Crystal	Space group	Case	Theory	Remark	Result
B2NP	I-42d, No. 122	-3.6% biaxial strain in the (001) plane	PBEsol on HSE06 bands + spin-orbit coupling	doubtful	electron mobility at 300 K (in the strained plane, on average) 839.9 cm²/(V s); hole mobility at 300 K (normal to the strained plane) 352.9 cm²/(V s)
AlSiS	R-3m, No. 166	-0.75% biaxial strain in the (0001) plane	PBEsol on HSE06 bands + spin-orbit coupling	-	electron mobility at 300 K (in the strained plane, on average) 71.65 cm²/(V s); hole mobility at 300 K (mean over directions) 103.9 cm²/(V s); hole mobility at 300 K (in the strained plane, on average) 155.8 cm²/(V s)